PBE0-D3(BJ)/SMD//B3LYP-D4 with no outer waters run on half-cell reaction [PtCl(OH)4(H2O)]⁻ + 2 H⁺ + 2 e⁻ ⇌ [PtCl(OH)2(H2O)]⁻ + 2 H2O (aqueous) (remark: the same calculation in ωB97M-V/SMD missed its lab check; the method's mean absolute error on like measurements is 0.38 V) finished: standard reduction potential vs SHE = 1.02 V
r²SCAN with HSE06 band edges run on InAl7N8 (Cm), interstitial Pt, an ordered alloy (remark: a lower state may be missing; such peaks were too low in GaN) finished: emission peak if radiative (electron capture at charge +1) = 2.02 eV
r²SCAN+rVV10 run on CoCp2 adsorbed on fluorinated rutile TiO2(110), with 5.2 terminal F and 5.2 bridging F per nm², molecular adsorption, coverage 0.87 nm⁻² (remark: a self-trapped state could be lower; the gap nearly closes, so it's sensitive to the cell and method; the surface is metastable, as it has a lower form) finished: net Bader charge on the adsorbate = 0.98 e, vacuum level shift on adsorption = -3.52 eV, magnitude of the adsorbate's Hirshfeld spin moment = 0.00 μB
r²SCAN ΔSCF on r²SCAN+rVV10 geometries run on bare (110)-oriented tantalum surface, Si atom (in C6H14NSi; bonded to N, and to 4 Ta of the surface) of reacted SiH3(NiPr2) (split into C6H14NSi (on Ta) and 3 × H (on Ta)), 0.81 nm⁻² coverage (remark: not checked against measurements; other products may be lower) finished: core-level Si 2p3/2 binding-energy shift (relative to Si bonded to 3 H and N in gaseous SiH3(NiPr2), after adding the adsorbate-free surface's work function) = -3.04 eV, initial-state part of the Si 2p3/2 shift (relative to Si bonded to 3 H and N in gaseous SiH3(NiPr2), after adding the adsorbate-free surface's work function) = 0.57 eV, final-state (screening) part of the Si 2p3/2 shift (relative to Si bonded to 3 H and N in gaseous SiH3(NiPr2), after adding the adsorbate-free surface's work function) = -3.61 eV
PBE0-D3(BJ)/SMD//B3LYP-D4 run on reaction CH3C(O)OOH + SiF3(Ge(GeH3)3) → CH3COOH + SiF3(OGe(GeH3)3) in water, undissociated species, c = 1 mol/L, pure H2O as implicit solvent only (remark: checked against only a few measurements) finished: Gibbs energy of reaction at 25 °C = -430.7 kJ/mol
r²SCAN run on Be/Hf co-substituted wurtzite AlN with cation-site fractions of 12.5% Be and 12.5% Hf, stress-free, single Al36Be6Hf6N48 special quasirandom structure, collective polarization reversal through the hexagonal-BN-like intermediate (remark: the same calculation in r2SCAN+rVV10 missed its lab check; real films switch at far lower fields) finished: intrinsic coercive field from the path's steepest slope (forward) = 20.6 MV/cm, intrinsic coercive field from the path's steepest slope (backward) = 21.5 MV/cm
DD-r²SCAN run on alpha-Al2O3 (R-3c), As on O's site, net spin 0 μB at charge +1 and 1 μB at charge 0 (remark: a lower electronic state was found; other motions may carry the capture; one vibration describes it poorly; such barriers missed their lab check, and real ones can be far lower) finished: Marcus capture barrier (hole capture at charge 0) = 0.69 eV
r²SCAN run on amorphous In-Zn oxide (In:Zn = 2:1), O atom (bonded to 1 In and 2 Zn; 2.92 Å from the defect) at interstitial H (charge +1; as a hydroxyl; nearest metals Zn at 2.5 Å, In at 2.6 Å, In at 2.6 Å, Zn at 2.7 Å and In at 2.8 Å) (remark: not checked against measurements; a learned potential made the glass; without the cell's charged background, about 0.2 eV higher per unit of positive charge; with the core hole its sign may differ) finished: initial-state O 1s binding-energy shift (relative to its element's mean in the defect-free film) = -0.30 eV, initial-state O 1s binding-energy shift (relative to the same atom without the defect) = 0.06 eV
r²SCAN run on a-In–Ga–Zn–O with cation ratio In:Ga:Zn = 3:2:1, In atom (bonded to 5 O; 3.88 Å from the defect) at an O vacancy (charge 0; the missing O was bonded to 4 In; nearest metals In at 1.7 Å, In at 2.1 Å, In at 2.1 Å, In at 2.3 Å and Ga at 3.3 Å) (remark: not checked against measurements; a learned potential made the glass; with the core hole its sign may differ) finished: initial-state In 1s binding-energy shift (relative to its element's mean in the defect-free film) = -0.18 eV, initial-state In 1s binding-energy shift (relative to the same atom without the defect) = 0.07 eV
r²SCAN run on cubic boron nitride, Fe at the B position (Fe_B), charge state +1 (remark: such values missed their lab check) finished: initial-state N 1s binding-energy shift from the perfect crystal (mean over 4 atoms 1.7 Å from the defect's centre) = 1.25 eV
r²SCAN run on aluminum nitride (AlN), Ca at the Al position adjacent to Li at the Al position (Ca_Al–Li_Al), lowest-energy configuration for each charge state (remark: the pair may not be bound; its two charges lie on unlike sites or axes; not checked against measurements) finished: transition level above valence band (-2/-3) = 2.15 eV, pressure coefficient of the transition level's height above the valence band (-2/-3) = 6 meV/GPa, pressure coefficient of the transition level's depth below the conduction band (-2/-3) = 36 meV/GPa
HSE06 run on silicon (Si), substitutional N impurity adjacent to Ni at an interstitial site (N_Si–Ni_i), net magnetization 0 μB (q = +1), 1 μB (q = 0), metastable geometry for q = 0 (remark: a lower electronic state was found; such values missed their lab check) finished: emission width at 0 K (electron capture at charge +1) = 0.12 eV